{"formula": "Cu", "sg": "Fm-3m, #225", "case": "relaxed [100] tensile loading at a fixed hydrostatic pressure of 8 GPa, with the pressurized crystal as the stress and strain reference", "xc": "r²SCAN", "remark": "past the first instability in r2SCAN", "enthalpy change ΔH at a tensile strain of 25% [meV/atom]": 242.7, "enthalpy change ΔH at a tensile strain of 27.5% [meV/atom]": 289.5, "enthalpy change ΔH at a tensile strain of 30% [meV/atom]": 338.6, "enthalpy change ΔH at a tensile strain of 32.5% [meV/atom]": 389.5, "enthalpy change ΔH at a tensile strain of 35% [meV/atom]": 441.4, "enthalpy change ΔH at a tensile strain of 37.5% [meV/atom]": 493.9}
{"formula": "the aqueous cleavage of the Al-O bond of Al(OH)F(H2O)-OAl(OH)2(H2O) (a cluster model of Al2O3) by HF2⁻", "case": "3 further explicit waters, etchant at 1 mol/L, a path on which the metal first binds the new group", "xc": "LC-ωPBE-D3(BJ)/SMD//B3LYP-D4", "remark": "this method missed its lab check; the change with temperature is unreliable; the metal has fewer neighbors than in many solids, so may react far more easily than its film; the metal may hold too few waters; ωB97M-V's barriers on metals are below measured ones; forms with a further bridge, which can be much lower, were left out", "per-bond log10 TST rate (rate in s⁻¹) for 1 M etchant at T = 80 °C": 6.6}
{"formula": "alpha-Al2O3", "sg": "R-3c", "case": "Mo on Al's site", "xc": "DD-RSH-CAM", "remark": "less sure for a partly filled d or f shell; the host's gap may be too wide", "(−/0) level relative to the valence band maximum [eV]": 8.05, "(−/0) level's depth below the conduction band minimum [eV]": 1.93}
{"formula": "cubic AlAs", "case": "Li_Al, net charge -2 e", "xc": "r²SCAN", "distance of the lithium atom from its nominal lattice position [angstrom]": 0.01}
{"formula": "the reaction Ni(CH3CH(CH2)CH3)(tmeda)Cl* + H* → Ni(tmeda)Cl* + CH3CH(CH3)CH3* on Al/Ni-terminated NiAl(110)", "case": "tmeda: tetramethylethylenediamine", "xc": "rev-vdW-DF2", "remark": "this method puts whole depositions too far uphill", "reaction energy relative to isolated adsorbed species, without coadsorbate interactions [eV]": -1.56}
{"formula": "a single Au adatom on Si(100)-(2×1), with one H on each dimer atom", "xc": "r2SCAN+rVV10", "remark": "this method missed its lab check on metal adatoms", "Eb of the adatom relative to the free atom (negative = bound) [eV]": -2.392}
{"formula": "RhCl(CO)2 + (CH3)3CNH2 → Rh((CH3)3CNH)(CO)2 + HCl (protonolysis, gas phase)", "xc": "CCSD(T)//ωB97X-D3(BJ)", "remark": "the same calculation in ωB97M-V missed its lab check on transition metals' reaction enthalpies", "ΔrH(298 K) [kJ mol⁻¹]": 53.2}
{"formula": "F occupying the oxygen site in amorphous 3:1:1 In-Ga-Zn oxide", "case": "n-type limit (EF at the CBM), ½F2 and ½O2 reservoirs, O site with pre-defect bonds Zn–O 1.96, 2.06, 2.14 Å and In–O 2.08 Å", "xc": "HISS", "remark": "a learned potential made the glass; not checked against measurements; one site in one model; the ion has left its site, so it's more like an interstitial near a neutral vacancy", "E_f (q = -1) [eV]": 0.04}
{"formula": "clean W(110)", "case": "reaction [C5H7O2]* + Zr(NMe2)4 → NMe2* + [C5H7O2]Zr(NMe2)3* (Zr(NMe2)4 = tetrakis(dimethylamido)zirconium) at a full inhibitor layer of acetylacetone (enol) (bound by Hacac → C5H7O2* + ½ H2; 2.7 per nm²), A = 1.48 nm² per cell", "xc": "r2SCAN+rVV10", "transition-state Bader charge of the reacting W atom [e]": 0.34, "transition-state Bader charge of the reacting O atom [e]": -1.28, "transition-state Bader charge of the reacting Zr atom [e]": 2.39, "transition-state Bader charge of the reacting N atom [e]": -1.16}
{"formula": "the gas-phase dissociative electron attachment e⁻ + BHBr2 → BBr2⁻ + H", "xc": "r2SCAN-D4//ωB97X-D3(BJ)", "remark": "not checked against measurements", "minimum energy thermochemically required for the reaction at 0 K [eV]": 2.78}
{"formula": "amorphous InGaZnO4 bearing 6.9 OH groups per square nanometer", "case": "O atom (in CH4GaO; bonded to H and Ga, and to Ga of the surface) of the adsorbed product of the step O-GaMe2* + H2O → O-GaMe(OH)* + CH4 (earlier: GaMe3 binds at O-H and loses Me as CH4), θ = 0.86 nm⁻²", "xc": "HSE06 ΔSCF on r2SCAN+rVV10 geometries", "remark": "not checked against measurements; one small patch, and a learned potential made the glass; the surface is metastable, as it has a lower form; the product may have lower forms", "O 1s BE shift from O with 2 bonded H neighbors in H2O vapor [eV]": -2.21}
{"formula": "β-Si3N4", "sg": "P63/m", "case": "As on Si's site, net spin 1 μB at charge -2 and 0 μB at charge -3", "xc": "HSE06", "remark": "it has rearranged away from the named sites; one charge is never the lowest (negative U)", "(3−/2−) level relative to the valence band maximum [eV]": 4.80, "(3−/2−) level's depth below the conduction band minimum [eV]": 0.97}
{"formula": "antipolar orthorhombic (Pbca) Hf0.5Zr0.5O2 with Ca on 3.12% of the cation sites and compensating vacancies on 1.56% of the O sites", "case": "clamped to the polar phase's (001) plane at -1% biaxial strain, in its own lowest orientation, one quasi-random Zr16Hf15CaO63 cell", "xc": "LDA", "remark": "not checked against measurements", "ΔE vs. polar Pca21 film [meV per formula unit]": -17.5}
{"formula": "gaseous Al(CF3)Cl2", "xc": "PBE0-D3(BJ)", "Al-L bond length (L bound through C) [angstrom]": 2.014, "Al-L bond length (L bound through Cl) [angstrom]": 2.067, "IAO atomic charge at the Al center [e]": 1.03, "net Bader charge on the Al center [e]": 2.36}
{"formula": "F⁻-assisted hydrolysis of the Si–Si bond in the silicon cluster model Si(SiH3)F2-SiH3 in aqueous solution", "case": "associative pathway, 3 additional explicit waters, etchant concentration 1 mol/L", "xc": "ωB97M-V/C-PCM//B3LYP-D4", "remark": "this method missed its lab check", "overall free-energy barrier ΔG‡ (25 °C, largest climb from the reactants or any earlier minimum, even an off-pathway one) [kJ mol⁻¹]": 62.6, "per-bond log10 TST rate (rate in s⁻¹) for 1 M etchant at T = 25 °C": 1.8}
{"formula": "gas-phase reaction ZnCl(OiPr) → ZnHCl + Me2CO", "xc": "transition-state theory on CCSD(T)//PBE0-D3(BJ)", "remark": "not checked against measurements", "log10 of the high-pressure-limit rate constant in s⁻¹ at 200 °C": -1.7, "log10 of the high-pressure-limit rate constant in s⁻¹ at 300 °C": 1.0, "log10 of the high-pressure-limit rate constant in s⁻¹ at 400 °C": 2.8}
{"formula": "SiI2OH* → SiI2* + OH* on Si-terminated tetragonal WSi2(112)", "xc": "harmonic transition-state theory on rev-vdW-DF2", "remark": "this method missed its lab check on barriers; no saddle, as the path falls straight to the products", "log10(kf/s⁻¹) at 200 °C": 12.1, "log10(kf/s⁻¹) at 300 °C": 12.1, "log10(kf/s⁻¹) at 400 °C": 12.2}
{"formula": "gas-phase dissociative electron attachment e⁻ + MoCpBr2 → MoBr2 + Cp⁻", "xc": "r2SCAN-D4//ωB97X-D3(BJ)", "remark": "not checked against measurements", "minimum energy thermochemically required for the reaction at 0 K [eV]": 2.02}
{"formula": "an O vacancy near the interface of amorphous HfO2 on amorphous InGa3Zn2O8", "case": "1.0 Å into the amorphous HfO2 from interface 1, at a site bonded to 3 Hf", "xc": "TASK", "remark": "one site in one model; one charge is only metastable; includes a wider rearrangement of the stack; a lower structure may be missing; the same calculation in HSE06 missed its lab check", "(+2/+1) charge transition level above the a-InGa3Zn2O8 VBM [eV]": 3.86, "(+2/0) charge transition level above the a-InGa3Zn2O8 VBM [eV]": 3.67}
{"formula": "SiO_ads → O_ads + Si_ads on the (10-11) surface of ruthenium", "xc": "r2SCAN+rVV10//rev-vdW-DF2", "remark": "the same calculation in rev-vdW-DF2 missed its lab check", "forward barrier Ea,fwd, referenced to the adsorbed reactant [eV]": 0.51, "ETS − E(gas-phase reactant) [eV]": -3.54}
{"formula": "amorphous phase of In-Ga-Zn-O with 1:3:6 cation stoichiometry", "case": "Zn atom (bonded to 4 O; 3.63 Å from the defect) at an O vacancy (charge 0; the missing O was bonded to 1 In, 2 Ga and 1 Zn; nearest metals Ga at 1.7 Å, Ga at 1.7 Å, Zn at 1.8 Å, In at 2.7 Å and Ga at 3.2 Å)", "xc": "r²SCAN", "remark": "not checked against measurements; a learned potential made the glass; with the core hole its sign may differ", "initial-state Zn 1s core-level binding energy shift relative to the Zn average in the defect-free film [eV]": 0.03, "initial-state zinc 1s core-electron binding energy minus that of the same atom without the defect [eV]": 0.11}
{"formula": "O_i near the a-Al2O3/a-InGaZn4O7 interface", "case": "0.3 Å into the amorphous Al2O3 from interface 2, bonded to 1 Al + 1 O at charge 0, bonded to 2 Al + 1 Ga at charge -2", "xc": "HSE06", "remark": "one site in one model", "total spin magnetization in charge state -1 [Bohr magnetons]": 1, "d_min of the O atom (bond to Al, q = -1) [angstrom]": 1.827, "IAO partial charge on O (charge state -1) [e]": -0.57, "highest Hirshfeld atomic spin density, on O, q = -1 [Bohr magnetons]": 0.62}
{"formula": "the gas-phase dissociative ionization e⁻ + Zn(CH2SiMe3)Cl → ZnCl + CH2SiMe3⁺ (rearranged) + 2 e⁻", "xc": "r2SCAN-D4//ωB97X-D3(BJ)", "remark": "not checked against measurements", "minimum energy thermochemically required for the reaction at 0 K [eV]": 9.62}
{"formula": "CH3CHCHC on Al-terminated γ-TiAl(110)", "xc": "RPBE//rev-vdW-DF2", "remark": "the same calculation in rev-vdW-DF2 missed its lab check", "E_form using CH4 gas and H2 gas as references [eV]": 4.63}
{"formula": "GaN (P63mc) with Be on 2.78% of the Ga sites (1.2×10²¹ cm⁻³)", "case": "periodic array of neutral dopants, at the undoped r2SCAN lattice, no spin-orbit coupling", "xc": "LAK on r2SCAN geometries", "remark": "not checked against measurements", "calculated undoped band-gap energy Eg0 [eV]": 2.704}
{"formula": "rhombohedral Sb2Te3", "sg": "R-3m", "case": "interstitial Zn", "xc": "DD-RSH-CAM", "distance between Zn and its nearest neighbor Te in the +2 charge state [angstrom]": 2.60}
{"formula": "monoclinic P21/c ZrO2 with 6.25% cation-site Gd doping and 1.56% of O sites vacant for charge compensation", "case": "lattice-matched to the polar phase's (111) plane under +1% biaxial strain, own minimum-energy orientation, cation disorder from a single Zr30Gd2O63 SQS", "xc": "HSE06 on r2SCAN+rVV10 geometries", "remark": "not checked against measurements; 4f levels left out", "calculated band gap (counting any defect levels) [eV]": 5.06}
{"formula": "amorphous HfO2 surface bearing 6.7 OH groups per nm²", "case": "reaction [CH3O3S]* + Hf(NMe2)4 → NMe2* + [CH3O3S]Hf(NMe2)3* (Hf(NMe2)4 = tetrakis(dimethylamido)hafnium) at a full inhibitor layer of methanesulfonic acid (bound by MeSO3H + OH* → CH3SO3* + H2O; 4.2 per nm²), less one molecule per cell,, A = 1.19 nm² per cell", "xc": "rev-vdW-DF2//r2SCAN+rVV10", "remark": "not checked against measurements; in the adsorbed product the ligand only bridges to the surface; one patch of a glass that a learned potential made; the reference layer relaxed to a lower form", "final-state energy with products adsorbed, relative to reactants at infinite separation [eV]": -0.33}
{"formula": "aqueous-phase [CuF(H2O)5]+", "case": "octahedral structure, 2S + 1 = 2", "xc": "ωB97M-V/SMD//B3LYP-D4 with no outer waters", "energy of the highest occupied molecular orbital [eV]": -10.780, "lowest unoccupied MO energy (orbital may be spatially diffuse) [eV]": -0.503, "implicit solvation energy [kJ mol⁻¹]": -352.8, "magnitude of the dipole moment with the center of mass as origin [D]": 8.16}
{"formula": "H-covered Si0.5Ge0.5(001)-2×1, coherently strained to Si (−2.0% in-plane strain)", "case": "reaction H* + H* → H2(g) (recombinative desorption) at the two atoms of one dimer (Si-H and Si-H), A = 2.36 nm² per surface cell", "xc": "ωB97M-V//r2SCAN+rVV10", "remark": "r2SCAN+rVV10 missed its lab check on barriers; one random arrangement of the alloy", "energy barrier [eV]": 2.93, "reverse activation energy from the adsorbed products [eV]": 0.68}
{"formula": "gas-phase dissociative ionization e⁻ + PCl2(OEt) → PCl(OEt) + Cl⁺ + 2 e⁻", "xc": "ωB97M-V//ωB97X-D3(BJ)", "remark": "not checked against measurements", "minimum energy thermochemically required for the reaction at 0 K [eV]": 16.62}
{"formula": "the reaction Al(N(CH3)2)2Cl* → Al(N(CH3)2)Cl* + N(CH3)2* on Al-terminated RuAl(100)", "xc": "harmonic transition-state theory on rev-vdW-DF2", "remark": "this method missed its lab check on barriers", "log10(kf/s⁻¹) at 200 °C": 3.3, "log10(kf/s⁻¹) at 300 °C": 5.1, "log10(kf/s⁻¹) at 400 °C": 6.4, "log10(k_rev/s⁻¹) at 300 °C, per site at unit coverages": 11.3, "log10 γ at 300 °C, γ = reaction probability per gas-surface collision": 0.0}